DFT results

| Compound | System | Method | Remark | Mo–F distance between the reacting atoms in the transition state [Å] | Mo–Ti distance between the reacting atoms in the transition state [Å] | F–Ti distance between the reacting atoms in the transition state [Å] |
|---|---|---|---|---|---|---|
| clean TiN(100) | reaction MoOF4 → MoOF3* + F* at a full inhibitor layer of bis(dimethylamino)dimethylsilane (bound by SiMe2(NMe2)2 → SiC4H12N* + C2H6N*; 1.1 per nm²), surface cell area 1.78 nm² | r2SCAN+rVV10 | its electronic state is in doubt | 3.02 | 2.63 | 2.13 |